Formula; Space group; Case; Functional; Remark; Result
Rb2GeClBr3; Immm; (100) surface, 5.2 Å film; HSE06; -; "mean NN distance 2.848 Å; separation of the film's two opposite outermost atomic planes 2.976 Å; separation of the closest pair of atoms 2.380 Å"
tetragonal ordered MgSn0.5Si0.5P2; I-4, no. 82; -; r2SCAN; -; hole effective mass mh* harmonically averaged over directions 0.446 m₀
Ag5ZnIn; P4/mmm; Mg substituting for In, 1 in 4; r2SCAN; -; substitution energy -0.3 eV
trigonal As2 Cu2 La1 Sr1 (11-20) surface; P-3m1, no. 164; film 8.3 angstroms in thickness; PET-MAD-S 1.6 (machine-learned potential); -; surface formation energy 1.1 J m-2
orthorhombic Ge1 N2 Ti4; Cmcm, no. 63; Sn substitutional on Ti (14-fold site), site fraction 1/24; r2SCAN; -; "lattice parameter a 3.140 Å; unit-cell parameter b 10.30 Å; unit-cell parameter c 10.83 Å; mean distance between the dopant and its 2 nearest neighbours 2.306 Å; ΔV/V (per-atom volumes) 1.596 %"
tetragonal Au1 Mg1 Sr2 (110) surface; P4/mmm, no. 123; film 16.1 angstroms in thickness; HSE06; doubtful: it includes the strain energy of another functional's geometry; surface formation energy 0.5 J m-2
orthorhombic Cu1 La3 (100) surface; Pnma, no. 62; film 10.5 angstroms in thickness; HISS; -; DOS within ~0.2 eV of EF 0.968 states/eV per atom
trigonal Hf2 Se3 Ta1 Te3; P3m1, no. 156; -; r²SCAN+D3(BJ)-ATM; -; DOS within ~0.4 eV of EF 0.335 states/eV per atom
rhombohedral Pd1 Sr2 Zn1 (11-20) surface; R3m, no. 160; film 4.4 angstroms in thickness; PBEsol; -; work function 2.7 eV
tetragonal Mo1 Pt1 (101) surface; P4/mmm, no. 123; film 9.0 angstroms in thickness; LDA; -; DOS within ~0.2 eV of EF 1.015 states/eV per atom
tetragonal Al5 V4; I4/mmm, no. 139; -; HSE06; -; "DOS within ~0.4 eV of EF 0.450 states/eV per atom; elastic stiffness coefficient c11 266.7 GPa; elastic stiffness coefficient c12 55.99 GPa; elastic stiffness coefficient c13 118.5 GPa; elastic stiffness coefficient c33 216.4 GPa; elastic stiffness coefficient c44 -61.46 GPa"
orthorhombic ordered Sc0.4Al0.6N; Imm2, no. 44; C substitutional on N (next to 4 Al), site fraction 1/25; HSE06; doubtful: it includes the strain energy of another functional's geometry; substitution energy 4.7 eV
orthorhombic ordered GaSe0.75S0.25; Pmc2_1, no. 26; Br substitutional on Se (site 3 of 3), site fraction 1/12; HSE06+D3(BJ); doubtful: it includes the strain energy of another functional's geometry; substitution energy 1.2 eV
Cu2SiS3; Imm2; -; HSE06; -; formation energy per atom -0.6 eV atom⁻¹
MgAl2O4 spinel; Fd-3m; Cu substituting for Mg, 12.5% Cu; PBEsol+U; -; "net spin magnetisation per cell 0.999 Bohr magnetons; largest on-site spin moment 0.582 Bohr magnetons"
monoclinic ordered SnS1.5Te0.5; C2/m, no. 12; 2D slab, 2L; r²SCAN+D3(BJ)-ATM+SOC; -; electron affinity χ 5.3 eV